First-principles data

formula  symmetry  functional  remark  result
MgZn3S4  P-43m, no. 215  r²SCAN  -  slope of E_g(T) at 300 K from lattice expansion alone -0.08 meV/K; band gap shift due to zero-point lattice expansion -26 meV; band gap shift at 300 K due to zero-point and thermal lattice expansion -36 meV
IrGeP  Pmn21  r2SCAN with spin–orbit coupling  The undoped crystal's own electrons and holes change the coefficient by 10 μV/K or more up to 10¹⁸ per cm³ at 300 K, up to 10¹⁹ at 600 K and up to 10²⁰ at 900 K, and the second set's often at heavier doping and lower temperature too. Those values hang on the gap, and on giving electrons and holes the same relaxation time. r2SCAN usually makes a gap too narrow. HSE06 gives these bands a gap of 0.45 eV  c-axis electrical conductivity per relaxation time σ/τ of the undoped material at 300 K 0.12 ×10¹⁸ per Ω m s; c-axis electrical conductivity per relaxation time σ/τ of the undoped material at 600 K 1.5 ×10¹⁸ per Ω m s; c-axis electrical conductivity per relaxation time σ/τ of the undoped material at 900 K 5.2 ×10¹⁸ per Ω m s